When the adsorbed product of the step O-H* + O-MoOCl3* → (O)2MoOCl2* + HCl (earlier: MoOCl4 binds at O-H and loses Cl as HCl) on amorphous SiO2 with 4.1 OH per nm² (coverage 0.69 per nm²) is calculated with r²SCAN on r²SCAN+rVV10 geometries (remark: one small patch, and a learned potential made the glass; the surface is metastable, as it has a lower form; the product may have lower forms), the adsorbate-induced VL shift vs. the surface before adsorption is -0.02 eV. We ran r²SCAN on r²SCAN+rVV10 geometries on intact adsorbed MeOH on fluorinated monoclinic HfO2(-111) with a surface F density of 18.3 × 10¹⁴ cm⁻² (0.76 nm⁻² coverage) (remark: the surface is metastable, as it has a lower form; a bond of the surface opens) and found that its adsorbate-induced VL shift vs. the surface before adsorption is -0.52 eV.